Formula  Space group  Method  Remark  Atomic volume [Å³ per atom]
Ca2CrReO6  Fm-3m  DFT (PBE)  doubtful  11.6